First-principles data

## Mo2C (Pbcn), F trapped at a vacancy of C, F next to 4 Mo and 2 C
RPBE on rescaled r²SCAN geometries results
remark: not checked against measurements
binding energy E_b between the vacancy and the F interstitial (zero-point vibrations omitted, positive if binding is favourable): 0.72 eV
F–vacancy binding energy (relative to interstitial F, positive for attraction, with r2SCAN ZPE correction): 0.69 eV

## gas-phase ion-pair production with cation rearrangement (e⁻ + Ti(GeH3)Cl3 → Ti(GeH3)Cl2⁺ + Cl⁻ + e⁻)
CCSD(T)//ωB97X-D3(BJ) results
remark: not checked against measurements; some of this molecule's thresholds have a large triples correction; a ground state's spin is unsure
thermochemical onset at 0 K: 8.53 eV

## hydrogen interstitial defect in a-In-Sn-O, In/Sn = 9/1, mean across samples
r²SCAN results
remark: a learned potential made the glass; not checked against measurements; the RPA puts such levels lower in energy
conduction band minimum minus the (+1/-1) transition level from the lowest formation energy over sites in each charge state (only the hydride included for -1): -1.58 eV

## In-Ga-O in the amorphous phase (In:Ga at. ratio 1:2), In atom (bonded to 6 O; 3.83 Å from the defect) at interstitial H (charge -1; as H on metal; nearest metals In at 1.7 Å, In at 2.3 Å, Ga at 3.0 Å, In at 3.1 Å and Ga at 3.1 Å)
LAK on r²SCAN geometries results
remark: such values missed their lab check, which had only other elements; a learned potential made the glass; usually not the lowest form at this charge
¹¹⁵In quadrupolar coupling constant C_Q: -253 MHz

## third transition state in the aqueous cleavage of the Si-O bond of Si(OH)3-OH by water, 4 further explicit waters, in pure water, associative path; at this point: Si-O breaks
ωB97M-V/SMD//B3LYP-D4 results
Wiberg bond index (WBI) for the Si-O bond to the departing group: 0.23
IAO net charge q(Si) of the central atom: 1.90 e
intrinsic atomic orbital (IAO) charge of the departing oxygen: -0.74 e

## RuTi (No. 221), V_Ru–F complex
r²SCAN results
remark: not checked against measurements
base-10 logarithm of the number of vacancies per host atom needed to bind half of the fluorine atoms at 100 °C: -48.2
base-10 logarithm of the number of vacancies per host atom needed to bind half of the fluorine atoms at 400 °C: -26.8
base-10 logarithm of the number of vacancies per host atom needed to bind half of the fluorine atoms at 800 °C: -16.9

## wurtzite AlN (P63mc), Mg on Al's site next to Zn on Al's site, charge +1, spin 3/2, about C1 symmetry, nucleus: Zn with 4 N at 1.92 to 2.07 Å, part of the defect, 4.92 Å from the atom with the most spin
HSE06 results
remark: the ground state is unsure
C_Q(⁶⁷Zn): -36.5 MHz
nuclear quadrupole coupling asymmetry η: 0.40
site spin magnetisation (Voronoi-cell integration): 0.100 electrons
s-orbital spin population in the atom's PAW sphere: -0.029 electrons
site-projected net spin of p character (PAW sphere): 0.050 electrons
d-orbital spin population in the atom's PAW sphere: 0.095 electrons

## H3PO4-aided B-N bond scission by H2O in B(NH2)2-NHB(NH2)2 (cluster representing boron nitride), aqueous phase, 3 additional explicit water molecules, 1 M etchant, associative mechanism
ωB97M-V/SMD//B3LYP-D4 results
remark: this method missed its lab check
electronic energy of the third intermediate (an adduct) with respect to the isolated reactants: -143.0 kJ/mol
fourth transition-state electronic energy relative to separated reactants (3×H transfer): -63.5 kJ/mol
relative electronic energy of intermediate 4 (adduct, separated reactants = 0): -121.7 kJ/mol
electronic energy of the fifth saddle point (breaking of the boron–nitrogen bond) measured from the separated-reactant limit: -74.6 kJ/mol
relative electronic energy of the product complex (separated reactants set to zero): -164.5 kJ/mol

## interstitial O atom in the vicinity of the a-HfO2/a-InGaZnO4 interface, defect 5.9 Å deep in amorphous InGaZnO4 from interface 2, attached to 1 In, 1 O and 1 Zn when its charge is 0, to 1 Ga, 1 In and 1 Zn when it is -2
HISS results
remark: one site in one model; shallow levels aren't counted; its depth differs with its charge
lowest-formation-energy charge state with the Fermi level at the valence band edge of amorphous InGaZnO4: 0.00 e
equilibrium defect charge in the n-type limit, E_F = E_C of amorphous InGaZnO4: -2 e

## aqueous equilibrium [ScCl(H2O)5]²⁺ + Cl⁻ ⇌ [ScCl2(H2O)5]⁺
ωB97M-V/C-PCM//B3LYP-D4 with no outer waters results
remark: the same calculation in ωB97M-V/SMD missed its lab check
base-10 logarithm of the binding constant K at 25 °C: 5.9

## the gas-phase silylation NiCl2 + Si2Cl6 → Ni(SiCl3)Cl + SiCl4
transition-state theory with Eckart tunneling on PBE0-D3(BJ)//ωB97X-D3(BJ) results
remark: not checked against measurements; needs a change of spin, so may be far slower
base-10 logarithm of the bimolecular rate constant in cm³ molecule⁻¹ s⁻¹ for the triplet path at 100 °C in the high-pressure limit: -24.0
base-10 logarithm of the bimolecular rate constant in cm³ molecule⁻¹ s⁻¹ for the triplet path at 200 °C in the high-pressure limit: -21.9
base-10 logarithm of the bimolecular rate constant in cm³ molecule⁻¹ s⁻¹ for the triplet path at 300 °C in the high-pressure limit: -20.5
base-10 logarithm of the bimolecular rate constant in cm³ molecule⁻¹ s⁻¹ for the triplet path at 400 °C in the high-pressure limit: -19.4

## Si0.5Ge0.5(100)-(2×1), with one H on each dimer atom, etch step (*Si)SiH3 + *Ge-H → *Si-*Ge + SiH4(g) (SiH4 leaving, with a neighbour's H; once the site has reacted with 2 H2), at the Si that starts bonded to H at 1.48, H at 1.49, H at 1.49 and Si at 2.35 Å, whose 2.35 Å bond breaks, 1.22 nm² cell
r²SCAN+rVV10 results
remark: may include the relief of strain in an etched pit; one random arrangement of the alloy
change in supercell dipole along the outward surface normal, from the pre-reaction surface to the post-reaction surface free of gaseous products: 0.02 e Å